First-principles data

Crystal	Space group	Case	Method	Remark	Result
monoclinic zirconia	P2$_1$/c, #14	La-on-Zr substitution paired with a Ta-on-Zr substitution, lowest-energy structure taken separately for each charge	r²SCAN	the supercell may bias an open shell's anisotropy; not checked against measurements	slope of the formation energy with tensile biaxial strain in the (001) plane (charge -1, Fermi level at the valence band top) -210 meV/%; slope of the formation energy with tensile strain under uniaxial stress along [100] (charge -1, Fermi level at the valence band top) -97 meV/%
polar orthorhombic hafnium oxide	Pca2$_1$, #29	Sc-on-Hf substitution paired with a Si-on-Hf substitution, lowest-energy structure taken separately for each charge	r²SCAN	the supercell may bias an open shell's anisotropy; not checked against measurements	slope of the formation energy with tensile biaxial strain in the (001) plane (charge -2, Fermi level at the valence band top) -88 meV/%; slope of the formation energy with tensile strain under uniaxial stress along [100] (charge -2, Fermi level at the valence band top) 14 meV/%